crystal, case, functional, remark, result
reaction Ir(EtCp)* + O* → Ir(cyclo[C(CH2CH2)CHCHCHCH])* + OH* on Ir(100), -, harmonic transition-state theory on r²SCAN+rVV10//rev-vdW-DF2, "the same calculation in rev-vdW-DF2 missed its lab check on barriers; an adsorbate's ring lies on the surface, and has nearly left its metal", "log10 of the backward rate constant in s⁻¹ (300 °C, per site at unit coverages) -1.2"
elementary step H2O2_ad → 2 OH_ad on Mo(110) with an O precoverage of 10.7 × 10¹⁴ atoms/cm², simulation cell of 1.12 nm² in the surface plane, harmonic transition-state theory on RPBE//rev-vdW-DF2, "the layer has a lower arrangement that the search missed; no saddle, as the path falls straight to the products", "log10 of the backward rate constant in s⁻¹ (300 °C, per site at unit coverages) -27.7"
reaction Pt(MeCp)* + O* → Pt(cyclo[C(CH2)CHCHCHCH])* + OH* on Pt(111), -, harmonic transition-state theory on rev-vdW-DF2, "this method missed its lab check on barriers; an adsorbate's ring lies on the surface, and has nearly left its metal; the barrier may be too low, as DFT didn't follow the whole path", "log10 of the backward rate constant in s⁻¹ (300 °C, per site at unit coverages) 5.1"
the reaction N2* → 2 N* on Si-terminated tetragonal WSi2(112) precovered with 14.5 Si per nm², 1.24 nm² cell, harmonic transition-state theory on optB88-vdW//rev-vdW-DF2, "the same calculation in rev-vdW-DF2 missed its lab check on clean surfaces' barriers; the barrier may be far too high, as the path may not begin at the reactant's lowest pose; the search may have missed a lower arrangement of the layer", "log10 of the backward rate constant in s⁻¹ (300 °C, per site at unit coverages) -22.1; log10 of the reaction probability per collision from the gas (300 °C) -8.8"